DFT results

ordered In<sub>0.5</sub>Ga<sub>0.5</sub>MoO<sub>4</sub> [P-3m1] / r²SCAN+U / gap slope with pressure: -270 meV/GPa / calculated gap slope with log volume: 9.53 eV / calculated least direct gap slope with log volume: 8.89 eV / hydrostatic bulk modulus: 35.4 GPa
Ba<sub>3</sub>Fe<sub>2</sub>TiO<sub>9</sub> [P-3m1] / r²SCAN+U / gap slope with pressure: 26.4 meV/GPa / calculated gap slope with log volume: -3.64 eV / calculated least direct gap slope with log volume: -3.19 eV / log moment slope with log volume: 0.29 / hydrostatic bulk modulus: 138 GPa
AgCd<sub>2</sub>AlO<sub>4</sub> [I-42m] / r2SCAN / gap slope with pressure: 5.8 meV/GPa / calculated gap slope with log volume: -0.63 eV / calculated least direct gap slope with log volume: -1.16 eV / hydrostatic bulk modulus: 108 GPa
Tm2O2S [P-3m1] / r2SCAN (remark: 4f levels left out) / gap slope with pressure: 16.9 meV/GPa / calculated gap slope with log volume: -2.35 eV / calculated least direct gap slope with log volume: -3.45 eV / hydrostatic bulk modulus: 139 GPa
FeOCl-type ZrNI / r²SCAN+rVV10 / gap slope with pressure: -9.1 meV/GPa / calculated gap slope with log volume: 0.27 eV / calculated least direct gap slope with log volume: 0.27 eV / hydrostatic bulk modulus: 30.3 GPa
YSiS<sub>3</sub> [P2<sub>1</sub>/c] / r2SCAN / gap slope with pressure: -30.1 meV/GPa / calculated gap slope with log volume: 1.56 eV / calculated least direct gap slope with log volume: 0.81 eV / hydrostatic bulk modulus: 51.7 GPa
Ba<sub>2</sub>SiO<sub>4</sub> [Pnma] / r2SCAN / gap slope with pressure: 54.7 meV/GPa / calculated gap slope with log volume: -3.46 eV / calculated least direct gap slope with log volume: -3.46 eV / hydrostatic bulk modulus: 63.2 GPa
BaP<sub>2</sub>S<sub>6</sub> [C2/c] / r²SCAN+rVV10 / gap slope with pressure: -14.3 meV/GPa / calculated gap slope with log volume: 0.37 eV / hydrostatic bulk modulus: 26.0 GPa
Fr<sub>2</sub>LiIr(CN)<sub>6</sub> [Fm-3m] / r2SCAN / gap slope with pressure: 63.7 meV/GPa / calculated gap slope with log volume: -1.77 eV / hydrostatic bulk modulus: 27.9 GPa
Na<sub>2</sub>PdCl<sub>4</sub> [P4/ncc] / r2SCAN / gap slope with pressure: -56.4 meV/GPa / calculated gap slope with log volume: 1.09 eV / calculated least direct gap slope with log volume: 1.09 eV / hydrostatic bulk modulus: 19.3 GPa
MnAuO<sub>3</sub> [P2<sub>1</sub>/m] / r²SCAN+U / gap slope with pressure: 24.9 meV/GPa / calculated gap slope with log volume: -1.90 eV / calculated least direct gap slope with log volume: -1.82 eV / log moment slope with log volume: 0.11 / hydrostatic bulk modulus: 76.3 GPa
Sr2MgMoN4 [Pmmn] / r2SCAN / gap slope with pressure: 11.1 meV/GPa / calculated gap slope with log volume: -1.07 eV / calculated least direct gap slope with log volume: -0.98 eV / hydrostatic bulk modulus: 96.3 GPa
SrAgTeF [P4/nmm] / r2SCAN / gap slope with pressure: 65.2 meV/GPa / calculated gap slope with log volume: -3.31 eV / calculated least direct gap slope with log volume: -3.31 eV / hydrostatic bulk modulus: 50.8 GPa
BaBON [P2<sub>1</sub>/c] / r2SCAN / gap slope with pressure: 44.7 meV/GPa / calculated gap slope with log volume: -3.13 eV / calculated least direct gap slope with log volume: -3.13 eV / hydrostatic bulk modulus: 70.0 GPa
Sr<sub>5</sub>Sb<sub>4</sub> [Cmce] / r²SCAN+rVV10 / gap slope with pressure: -40.2 meV/GPa / calculated gap slope with log volume: 1.46 eV / calculated least direct gap slope with log volume: 0.96 eV / hydrostatic bulk modulus: 36.4 GPa
ordered Hf<sub>0.5</sub>Zr<sub>0.5</sub>O<sub>2</sub> [I4<sub>1</sub>md] / r2SCAN / gap slope with pressure: 1.5 meV/GPa / calculated gap slope with log volume: -0.28 eV / calculated least direct gap slope with log volume: -0.85 eV / hydrostatic bulk modulus: 188 GPa
Sr3Ca2P3 [P63/mcm] / r²SCAN+rVV10 / gap slope with pressure: 49.0 meV/GPa / calculated gap slope with log volume: -2.14 eV / calculated least direct gap slope with log volume: -0.06 eV / log moment slope with log volume: 0.02 / hydrostatic bulk modulus: 43.6 GPa
ZnMnSe<sub>2</sub> [R3m] / r2SCAN / gap slope with pressure: 48.7 meV/GPa / calculated gap slope with log volume: -2.82 eV / calculated least direct gap slope with log volume: -2.94 eV / log moment slope with log volume: 0.17 / hydrostatic bulk modulus: 57.9 GPa [experiment: Zn0.5Mn0.5Se (alloy): bulk modulus = 55 GPa (ultrasonic)]
Ho(C<sub>2</sub>O<sub>4</sub>)F·4H<sub>2</sub>O [C2/c] / r²SCAN+rVV10 (remark: 4f levels left out) / gap slope with pressure: -16.9 meV/GPa / calculated gap slope with log volume: 0.59 eV / calculated least direct gap slope with log volume: 0.64 eV / hydrostatic bulk modulus: 34.8 GPa
Ba<sub>3</sub>GaS<sub>4</sub>Br [Pnma] / r²SCAN+rVV10 / gap slope with pressure: -1.4 meV/GPa / calculated gap slope with log volume: 0.06 eV / calculated least direct gap slope with log volume: 0.06 eV / hydrostatic bulk modulus: 44.3 GPa
K2Hf3OF12 [R-3m] / r2SCAN / gap slope with pressure: 43.2 meV/GPa / calculated gap slope with log volume: -2.47 eV / calculated least direct gap slope with log volume: -2.51 eV / hydrostatic bulk modulus: 57.2 GPa
Mn<sub>4</sub>SiO<sub>7</sub> [P6<sub>3</sub>] / r²SCAN+U / gap slope with pressure: -27.5 meV/GPa / calculated gap slope with log volume: 3.50 eV / calculated least direct gap slope with log volume: 3.57 eV / log moment slope with log volume: 0.12 / hydrostatic bulk modulus: 127 GPa
IrPSeS3 [C2/m] / r²SCAN+rVV10 / gap slope with pressure: -52.5 meV/GPa / calculated gap slope with log volume: 1.48 eV / calculated least direct gap slope with log volume: 1.20 eV / hydrostatic bulk modulus: 28.1 GPa
(NH<sub>4</sub>)<sub>3</sub>Al<sub>2</sub>(PO<sub>4</sub>)<sub>3</sub> [C2/c] / r2SCAN / gap slope with pressure: 81.6 meV/GPa / calculated gap slope with log volume: -5.73 eV / calculated least direct gap slope with log volume: -5.73 eV / hydrostatic bulk modulus: 70.2 GPa